Simulation summary

* Ge(100)-(2×1), with one OH and one H on each dimer, and every OH on the same side of the row, surface O atom (bonded to H and Ge, and to Hf of the adsorbate; 0.1 Å above the adsorbate-free surface's top heavy atom) beside the adsorbed product of the step O-H* + HfCl4 → O-HfCl3* + HCl, coverage 0.78 per nm²: r²SCAN+rVV10 (remark: the product may have lower forms) length of the O–H bond 0.97 Å, length of the O–Ge bond 1.91 Å, d(O–Hf_ads) 2.22 Å
* gaseous Rh(allyl)2, name: bis(allyl)rhodium: ωB97M-V without VV10//ωB97X-D3(BJ) net dipole moment 0.41 D
* gaseous Co(CO)2(NO)(NH3)⁻, doublet, anion of: amminedicarbonyl(nitrosyl)cobalt: ωB97X-D3(BJ) (remark: the ion is at best metastable) zero-point energy 1.602 eV
* H interstitial in amorphous In-Ga-Zn-O (In:Ga:Zn = 3:1:1), mean over O sites whose first shell is 2 In + 1 Zn: r2SCAN (remark: a learned potential made the glass; not checked against measurements) energy relative to the mean O site, charge state +1 -0.36 eV
* wurtzite AlN with Ca on 16.7% of the cation sites and Hf on 16.7% of the cation sites, (0001) film at +1% biaxial strain, one quasi-random Al32Ca8Hf8N48 cell: r2SCAN (remark: not checked against measurements) lattice constant a 3.335 Å, c-axis lattice constant 5.102 Å
* O interstitial in amorphous In-Ga-Zn-O (In:Ga:Zn = 3:2:1), at a site where it rests at charge 0 as a peroxide ion, with O bonded to Ga at 1.94 Å, Ga at 2.00 Å, and O bonded to Zn at 1.97 Å, Zn at 2.35 Å, Fermi level at the conduction band minimum, against ½O2: HISS (remark: a learned potential made the glass; not checked against measurements, and a related check on crystals missed; one site in one model) energy of formation for charge state 0 1.11 eV, energy of formation for charge state -2 -1.40 eV
* gaseous P(SiH3)3, name: tris(silyl)phosphine: ωB97M-V without VV10//ωB97X-D3(BJ) net dipole moment 0.28 D
* silicon carbide (SiC) (space group #186), 4H, (0001)[1-100] shear, all other stress components relaxed: r2SCAN deformation energy (21% strain in shear) 225.2 meV per atom, deformation energy (24.5% strain in shear) 296.5 meV per atom, deformation energy (28% strain in shear) 372.7 meV per atom, deformation energy (28.9% strain in shear) 392.5 meV per atom, deformation energy (29.3% strain in shear) 402.2 meV per atom
* gaseous GaCl2(OiPr), name: dichloro(isopropoxo)gallium: B2GP-PLYP-D3(BJ)//ωB97X-D3(BJ) (remark: not checked against measurements) vertical ionization energy 10.58 eV, vertical electron affinity (VEA) 0.10 eV, adiabatic electron affinity Eea 1.46 eV, VDE (anion) 2.94 eV
* gaseous ZnMeI, name: iodo(methyl)zinc: ωB97M-V without VV10//ωB97X-D3(BJ) net dipole moment 2.08 D
* Nb cluster with 5 atoms on W(110), minimum-energy configuration found, non-reacted with the surface: PBEsol (remark: the same calculation in r2SCAN+rVV10 missed its lab check) binding energy per atom relative to isolated adatoms (positive = bound) 0.51 eV, energy cost of splitting off one atom as an isolated adatom 0.49 eV, energy per atom relative to the bulk metal 0.11 eV, ΔE of fission into supported clusters of size 3 and 2 0.85 eV
* α-cristobalite SiO2(101) with 4.9 single silanols per nm², reaction O-HfBr3* + H → O-HfBr2* + HBr (ligand's removal by a hydrogen atom; following O-H* + HfBr4 → O-HfBr3* + HBr; the grafted Hf is bonded to one O and one OH of the surface), 1.63 nm² cell: rev-vdW-DF2//r²SCAN+rVV10 (remark: not checked against measurements) precursor-state adsorption energy before reaction (negative = bound) -0.10 eV, reaction energy ΔE, separated reactants → separated products 0.55 eV, reaction energy ΔE, separated reactants → adsorbed products (before desorption) 0.21 eV, ΔE_des of the gaseous product 0.34 eV
* oxidation of the Si–Si bond in the silicon cluster model Si(SiH3)2(OH)-SiH3 by HO2⁻ in aqueous solution, microsolvated by 3 additional H2O, c(etchant) = 1 mol/L, oxidation in multiple steps: r²SCAN-D4/SMD//B3LYP-D4 (remark: this method missed its lab check; the change with temperature is unreliable) log10 of the pseudo-first-order Eyring rate constant per bond in s⁻¹ at 80 °C and 1 mol/L etchant 7.2
* monolayer MoS2, with one top S in 16 missing, etch step NF3(g) → F (on 2 Mo) + NF2 (near the surface, with no covalent bond to it) (NF3 breaking its N-F bond), simulation box with 1.40 nm² in-plane area: RPBE//r²SCAN+rVV10 (remark: not checked against measurements; the path was followed in a higher electronic state) activation energy from the adsorbed state 0.44 eV, transition-state energy relative to the separated reactants 0.56 eV, reverse barrier 1.58 eV, effective activation energy Ea,eff (greatest rise from any state to any later state) 0.56 eV
* Mn-containing symmetric tilt CSL boundary Σ13 (320)[001] in fcc-Cu, substitutional at Cu site, 1.45 solute atoms/nm²: LDA magnetic moment of the Mn solute 3.74 μB
* amorphous Si3N4 surface with 4.3 NH2 nm⁻² and 4.3 NH nm⁻², reaction [C2H3O2]* + Mo(C6H6)2 → [C2H3O2]Mo(C6H6)* + C6H6 at a full inhibitor layer of acetic acid (bound by AcOH + NH2* → C2H3O2* + NH3; 4.3 per nm²), less one molecule per cell,, 1.16 nm² supercell, gas pressure 10 Pa: transition-state theory on rev-vdW-DF2//r²SCAN+rVV10 (remark: not checked against measurements; a structure isn't fully relaxed; from a constrained structure, not a true saddle; its edge-sharing tetrahedra may be unusually reactive; one patch of a glass that a learned potential made; the slab has a lower form; the true top may be higher; with estimated vibrations) lg of the reactive collision probability at the surface at 250 °C -5.0